{"compound": "BaFeO2H", "space_group": "P4/mmm", "method": "PBEsol", "formation energy per atom [eV/atom]": -1.58}